AgBiOSe [P4/nmm], -3% biaxial strain in the (110) plane / SevenNet-l3i5+D3(BJ) (machine-learned potential) / energy relative to the unstrained cell 14.54 meV/atom / mean in-plane stress, positive in tension -4.334 GPa
LiFeO$_6$Cl [P312] / DFT-r2SCAN / lowest optical phonon at the zone centre (negative if imaginary) 206.5 cm⁻¹
Y2CuAl [Fm-3m] / PET-OMat-S (machine-learned potential) / volume 23 Å³ per atom
MoCoRh$_5$In [Pmmm] / HSEsol / net moment 0.2 μB per atom
Au$_4$Si [I$\bar{4}$2m], -4.5% strain applied along the [110] axis / DFT-PBEsol / lowest optical phonon at the zone centre (negative if imaginary) 26.68 cm⁻¹
AlGa$_3$P$_2$Sb$_2$ [C2], under biaxial strain of -3% in the (100) plane / DFT-PBEsol / lowest optical phonon at the zone centre (negative if imaginary) 64.43 cm⁻¹
ZrRuIr$_6$ [P4/mmm] / DFT-PBEsol / theoretical band gap 0.0 eV
GeBi$_4$STe$_6$ [P$\bar{3}$m1] / DFT (LDA) (remark: doubtful: it includes the strain energy of another functional's geometry) / energy of formation -0.2 eV per atom
Sc$_3$Pd$_2$Ga [P4/mmm] / vdW-DF3-opt1 (remark: doubtful: the average over energy may be far from the value at the Fermi level itself, and can even change the other way) / density of states within about 0.2 eV of the Fermi level 0.648 states/eV per atom
TaMoAs$_2$ [Imm2], under biaxial strain of +2% in the (100) plane / DFT (LDA) / volume 17 Å³ per atom
Ba$_3$Sr [Cmmm] / DFT-PBEsol / energy of formation 0.0 eV per atom
ScBrI2 [C2/m], at 1.5 GPa / DSH / theoretical band gap 3.0 eV